Simulation summary

Crystal & Symmetry & System & Functional & Energy difference ΔE with respect to the unstrained lattice [meV/atom] & Mean in-plane stress (negative in compression) [GPa] \\
\hline
ordered Rb$_{0.8}$K$_{0.2}$H & R$\bar{3}$m & -1% biaxial strain in the (0001) plane & PET-OMat-S (machine-learned potential) & 0.429 & -0.262 \\